We ran MEAM (force field) on L10 iron platinum (space group P4/mmm) (uniaxial strain ∥ [100]: +1%) and found that its elastic strain energy is 0.691 meV per atom and its longitudinal stress in uniaxial tension (+) or compression (−) is 1.623 GPa. We ran N12 on Mg2Cd4TeSSe4 (space group C2/m) (-1.5% biaxial strain in the (001) plane) and found that its elastic strain energy is 3.862 meV per atom and its average of the two in-plane principal stresses (tension taken as positive) is -1.699 GPa. We ran r²SCAN on ordered Sn0.125Si0.875 (space group P-4m2) (biaxially strained by -0.5% in the (001) plane) and found that its elastic strain energy is 0.559 meV per atom and its average of the two in-plane principal stresses (tension taken as positive) is -0.830 GPa. When ordered Ge0.5Si2.5C (space group Pmm2) (uniaxial strain ∥ [100]: +2.4%) is calculated with mBEEF, the elastic strain energy is 6.442 meV per atom and the longitudinal stress in uniaxial tension (+) or compression (−) is 5.812 GPa. We ran PET-OMat-S+D3(BJ) (machine-learned potential) on Na2ThP2 (space group P-3m1) (+4.5% [0001] uniaxial strain, lateral dimensions fixed) and found that its elastic strain energy is 8.669 meV per atom and its longitudinal stress in uniaxial tension (+) or compression (−) is 2.386 GPa. We ran BEEF-vdW on Ag2HgSnS2Se2 (space group Fmm2) (biaxially strained by -2.4% in the (001) plane) and found that its elastic strain energy is 3.810 meV per atom and its average of the two in-plane principal stresses (tension taken as positive) is -0.906 GPa. We ran r²SCAN on BaP3 (space group C2/m) (biaxially strained by +2% in the (100) plane) and found that its elastic strain energy is 5.113 meV per atom and its average of the two in-plane principal stresses (tension taken as positive) is 1.654 GPa. We ran GGA-PBEsol on Mg2V2O7 (space group P-1) (-0.8% uniaxial strain along [100]) and found that its elastic strain energy is 0.252 meV per atom and its longitudinal stress in uniaxial tension (+) or compression (−) is -0.841 GPa. We ran PET-MAD-S 1.6 (machine-learned potential) on SrLaPSe (space group R3m) (biaxially strained by +1.6% in the (0001) plane) and found that its elastic strain energy is 4.688 meV per atom and its average of the two in-plane principal stresses (tension taken as positive) is 1.553 GPa. When hcp aluminum (space group P6_3/mmc) (uniaxial strain ∥ [0001]: -0.8%) is calculated with SevenNet-0 (machine-learned potential), the elastic strain energy is 0.167 meV per atom and the longitudinal stress in uniaxial tension (+) or compression (−) is -0.408 GPa. When BaSrAsI (space group R3m) (biaxially strained by -1.6% in the (11-20) plane) is calculated with LDA, the elastic strain energy is 3.618 meV per atom and the average of the two in-plane principal stresses (tension taken as positive) is -1.018 GPa. We ran PET-MAD-S 1.6 (machine-learned potential) on NaFeS3 (space group R-3) (biaxially strained by -1% in the (0001) plane) (remark: doubtful: it relaxed to a cell whose proportions differ from the given one's by over 8%) and found that its elastic strain energy is 0.823 meV per atom and its average of the two in-plane principal stresses (tension taken as positive) is -0.607 GPa. When BaMgAsBr (space group P4/nmm) (biaxially strained by -1% in the (110) plane) is calculated with r²SCAN, the elastic strain energy is 1.387 meV per atom and the average of the two in-plane principal stresses (tension taken as positive) is -0.764 GPa. When strontium carbonate (space group R3m) (biaxially strained by -1.5% in the (11-20) plane) is calculated with GGA-PBEsol, the elastic strain energy is 2.360 meV per atom and the average of the two in-plane principal stresses (tension taken as positive) is -1.826 GPa. When orthorhombic tridymite (silica) (space group C222_1) (biaxially strained by -1% in the (100) plane) is calculated with rigid-ion Morse (force field), the elastic strain energy is 0.858 meV per atom and the average of the two in-plane principal stresses (tension taken as positive) is -0.852 GPa. We ran BEEF-vdW on RbLiZnF6 (space group P312) (uniaxial strain ∥ [0001]: +0.75%) and found that its elastic strain energy is -0.072 meV per atom and its longitudinal stress in uniaxial tension (+) or compression (−) is 0.142 GPa.